Simulation summary

amorphous In-Ga-Zn oxide (In:Ga:Zn = 1:1:4), In atom (bonded to 5 O; 2.99 Å from the defect) at an O vacancy (charge 0; the missing O was bonded to 1 In and 2 Zn; nearest metals Zn at 1.6 Å, Zn at 1.7 Å, In at 1.8 Å, Zn at 2.8 Å and In at 3.0 Å) | LAK on r2SCAN geometries (remark: such values missed their lab check, which had only other elements; a learned potential made the glass) | ¹¹⁵In quadrupolar coupling constant C_Q: 194 MHz
amorphous In-Ga oxide (In:Ga = 3:1), In atom (bonded to 6 O; 3.81 Å from the defect) at an O vacancy holding one H (charge -1; as H on metal; the missing O was bonded to 3 In and 1 Ga; nearest metals Ga at 1.7 Å, In at 1.9 Å, In at 2.4 Å, In at 2.5 Å and In at 3.6 Å) | r2SCAN meta-GGA (remark: such values missed their lab check, which had only other elements; a learned potential made the glass; it may ionize in a larger cell; metals trap two of the electrons, and in HSE06 such forms are almost never as stable as charge +1) | ¹¹⁵In quadrupolar coupling constant C_Q: -306 MHz | quadrupole asymmetry parameter η: 0.04